Calculated properties

EV93 predicts that InGaTe2S in #8 has a hole effective mass m_h* harmonically averaged over directions of 0.419 m_0.
r2SCAN gives CN in Pnnm (+1% biaxial strain in the (010) plane) a longest N bond length in the first coordination shell of 1.486 Å and an out-of-plane strain ε_⊥ for the (010) orientation of -0.522 %.
AM05 gives ReVB2 in #38 a D(E) averaged from about 0.2 eV below to about 0.2 eV above E_F of 0.498 states/eV per atom and an average Fermi velocity of 4.771 10⁵ m/s.
r2SCAN predicts that MgCdHg4Te6 in #156 has a lowest zone-center optical phonon frequency (negative if imaginary) of 14.89 cm⁻¹.
optB88-vdW predicts that ordered NbRhSb0.25P0.75 in #215 has an enthalpy of formation of -0.35 eV/atom.
r2SCAN predicts that NiAs-type TiAs (at 2 gigapascals) has a ρλ perpendicular to the c-axis of 17.44 10⁻¹⁶ Ω m² and a ρ_0 × λ (∥ c) of 9.029 10⁻¹⁶ Ω m².
When unstrained Ti2InC (P63/mmc) is measured, the band gap is 0 eV (a metal, no gap). LDA predicts that Ti2InC MAX phase (uniaxial strain ∥ [0001]: -0.75%) has a calculated VBM–CBM gap of 0.00 eV.
PBEsol gives NaGeH3 in #160 a lowest zone-center optical phonon frequency (negative if imaginary) of -53.85 cm⁻¹.